* trigonal Zr₄Pb₂C₃ (No. 164): r²SCAN+rVV10 magnetic moment 0.00 μB/atom
* Pd8AsS7 (P1): DFT (r2SCAN) computed bandgap 0.00 eV
* hexagonal Sb₂Te, (011̄3) face: r²SCAN+D4 specific surface energy 0.43 J/m2
* monoclinic MnAl₂O₅ (No. 15): DFT (r2SCAN) theoretical density 4.37 g cm⁻³, E_hull (compound itself excluded from the hull) 20 meV/atom, cohesive energy 5.88 eV atom⁻¹
* cubic In₂V₂O₇ (No. 227): DFT (r2SCAN) B0 213 GPa
* monoclinic GeSeS (No. 15): DD-r²SCANH with spin-orbit coupling computed bandgap 3.18 eV
* trigonal PbSiC₂ (No. 156): DFT-PBEsol theoretical density 7.72 g cm⁻³, E_hull (compound itself excluded from the hull) 983 meV/atom
* orthorhombic Li₁₀Ca₄CdSi₅S₂₀ (No. 23), (100) face: r²SCAN+rVV10 (remark: a learned potential puts a cut that couldn't be used 0.23 J/m² lower; the crystal distorts in a learned potential) E_vac − E_VBM (semilocal DFT) 6.78 eV, electron affinity Eea calculated with a semilocal XC functional 4.77 eV
* Ac6WO12 (R-3): DFT (r2SCAN) magnetic moment 0.00 μB/atom
* cubic Si₃P₂S₃ (No. 225): DFT (r2SCAN) magnetic moment 0.00 μB/atom
* triclinic LiGdHg₁₄Be₄Se₂₀ (No. 1), (101̄) face: r²SCAN+rVV10 specific surface energy 0.41 J/m2
* Ti2Ni-type Hf₂Co, (100) face, NSP calculation: DFT (r2SCAN) E_vac − EF 3.63 eV